Computed values

Task: estimate the r2SCAN result for an In atom (neighbours O at 2.09, 2.10, 2.11, 2.17 and 2.48 Å; H at 1.87 Å; nearest metal Zn at 3.21 Å; 1.87 Å from the defect) at an O vacancy holding two H (charge 0; as two H on metals; the missing O was bonded to 3 In and 1 Zn; nearest metals In at 2.0 Å, In at 2.1 Å, In at 2.4 Å, Zn at 2.7 Å and In at 3.3 Å) in In-Zn-O in the amorphous phase (In:Zn at. ratio 2:1) (remark: such values missed their lab check, which had only other elements; a learned potential made the glass).
Answer: quadrupole coupling C_Q of ¹¹⁵In 210 MHz and field-gradient asymmetry η 0.61

Q: What does r2SCAN give for an In atom (bonded to 5 O; 3.01 Å from the defect) at interstitial H (charge -1; as H on metal; nearest metals Ga at 1.6 Å, Zn at 2.6 Å, Ga at 2.8 Å, Zn at 2.9 Å and In at 3.0 Å) in In-Ga-Zn oxide (amorphous, 1:2:1 metal atomic ratio) (remark: such values missed their lab check, which had only other elements; a learned potential made the glass; usually not the lowest form at this charge; includes a lasting rearrangement of the glass)?
A: The quadrupole coupling C_Q of ¹¹⁵In is 446 MHz and the field-gradient asymmetry η is 0.71.

Q: What does r2SCAN give for an In atom (bonded to 5 O at 2.03 to 2.26 Å) in In-Ga-O in the amorphous phase (In:Ga at. ratio 3:1) (sample 6, generated by quenching, no defect introduced) (remark: such values missed their lab check, which had only other elements; a learned potential made the glass)?
A: The quadrupole coupling C_Q of ¹¹⁵In is -258 MHz and the field-gradient asymmetry η is 0.20.

Task: estimate the HSE06 on r2SCAN geometries result for an In atom (bonded to 6 O at 2.05 to 2.36 Å) in amorphous In2O3 (defect-free, quenched sample 6) (remark: such values missed their lab check, which had only other elements; a learned potential made the glass).
Answer: quadrupole coupling C_Q of ¹¹⁵In 222 MHz

Q: What does LAK on r2SCAN geometries give for an In atom (bonded to 6 O; 2.77 Å from the defect) at interstitial H (charge +1; as a hydroxyl; nearest metals In at 2.6 Å, Ga at 2.7 Å, In at 2.7 Å, In at 2.8 Å and In at 2.8 Å) in In-Ga-Zn oxide (amorphous, 3:1:1 metal atomic ratio) (remark: such values missed their lab check, which had only other elements; a learned potential made the glass)?
A: The quadrupole coupling C_Q of ¹¹⁵In is -115 MHz.

Task: estimate the r2SCAN result for an In atom (bonded to 6 O; 3.69 Å from the defect) at an O vacancy (charge 0; the missing O was bonded to 1 In, 2 Ga and 1 Zn; nearest metals Ga at 1.6 Å, Ga at 1.6 Å, In at 2.2 Å, Zn at 2.4 Å and In at 3.7 Å) in amorphous In-Ga-Zn oxide (In:Ga:Zn = 2:1:1) (remark: such values missed their lab check, which had only other elements; a learned potential made the glass).
Answer: quadrupole coupling C_Q of ¹¹⁵In -215 MHz and field-gradient asymmetry η 0.75

Task: estimate the r2SCAN result for an In atom (bonded to 6 O; 4.00 Å from the defect) at an O vacancy holding two H (charge 0; as two H on metals; the missing O was bonded to 4 In; nearest metals In at 2.2 Å, In at 2.2 Å, In at 2.3 Å, In at 2.4 Å and Ga at 3.7 Å) in In-Ga-O in the amorphous phase (In:Ga at. ratio 2:1) (remark: such values missed their lab check, which had only other elements; a learned potential made the glass).
Answer: quadrupole coupling C_Q of ¹¹⁵In -205 MHz and field-gradient asymmetry η 0.63

Q: What does HSE06 on r2SCAN geometries give for an In atom (with a share of the trapped electrons; neighbours O at 2.11, 2.18, 2.22 and 2.32 Å; nearest metal In at 2.96 Å; 2.6 Å from the defect) at interstitial H (charge -1; as a hydroxyl; nearest metals Ga at 2.4 Å, In at 2.5 Å, In at 2.6 Å, Ga at 3.1 Å and In at 3.2 Å) in In-Ga-O in the amorphous phase (In:Ga at. ratio 1:1) (remark: such values missed their lab check, which had only other elements; a learned potential made the glass; metals trap two of the electrons, and in HSE06 such forms are almost never as stable as charge +1; includes a lasting rearrangement of the glass; the sign means little, as η is near 1)?
A: The quadrupole coupling C_Q of ¹¹⁵In is -149 MHz and the field-gradient asymmetry η is 0.92.